First-principles data

When tetragonal EuFCl (space group No. 129) is calculated with DFT (PBEsol), the volume per atom is 18.6 Å³ per atom.
We ran hybrid DFT (HSE06) on monoclinic Ba2ThAg2Se5 (barium thorium silver selenide) (space group No. 12) and found that its volume per atom is 29.3 Å³ per atom.
When orthorhombic Ir-Ag-Pt-Cu compound Ir8AgPtCu2 (space group No. 44) is calculated with PET-OMat-S (machine-learned potential), the volume per atom is 14.5 Å³ per atom.
When trigonal Ba-Sr-In compound Ba3Sr2In4 (space group No. 164) is calculated with DFT (PBEsol), the volume per atom is 35.8 Å³ per atom.